According to PBEsol on HSE06 geometries, the complex formed by a Ti atom occupying a Hf lattice site and interstitial O in monoclinic HfO2 [P2_1/c, no. 14] (charge +1, spin 1/2, about C1 symmetry, nucleus: Hf with 8 O at 2.08 to 2.35 Å, 2.17 Å from the atom with the most spin) (remark: the isotropic part lacks core polarization) has an isotropic ¹⁷⁷Hf hyperfine coupling a of -12.6 MHz and an axial ¹⁷⁷Hf hyperfine coupling b (A∥ = a + 2b) of -0.29 MHz.
According to r²SCAN on HSE06 geometries, the complex formed by a F atom occupying an O lattice site and an Y atom occupying a Zr lattice site in ordered Hf0.5Zr0.5O2 [Pc, no. 7] (polar orthorhombic phase, Hf and Zr in alternate (001) planes, charge +1, spin 1/2, on the O site with 1 Hf and 2 Zr at a mean 2.11 Å, about C1 symmetry, nucleus: Hf with 7 O at 2.04 to 2.22 Å, 2.17 Å from the atom with the most spin) (remark: a lower, rearranged state exists; the isotropic part lacks core polarization) has an isotropic ¹⁷⁷Hf hyperfine coupling a of -19.1 MHz and an axial ¹⁷⁷Hf hyperfine coupling b (A∥ = a + 2b) of -0.59 MHz.